Calculated properties

Q: What does MS-PBEl give for Mo2SeTe3 (space group P2/m)?
A: The hole effective mass mh* harmonically averaged over directions is 2.515 m_0.

Task: estimate the r²SCAN result for Ba3SeTe2 (space group P-3m1).
Answer: volume per atom 41.5 Å3/atom

Task: estimate the optB88-vdW result for the (1 0 0) surface plane of Hf2MoSi2 (hafnium molybdenum silicide) (space group P4/mbm) (13.2-Å-thick slab) (remark: doubtful: it includes the strain energy of another functional's geometry).
Answer: E_surf 2.59 J/m^2

Q: What does PBEsol+DMFT give for a (1 0 0)-oriented LaRhGeO surface (space group P4/nmm) (4.1-Å-thick slab)?
A: The largest long-lived d-shell local moment in the paramagnetic state is 0.025 Bohr magnetons and the maximum short-time (τ = 0) d-shell moment is 1.153 Bohr magnetons.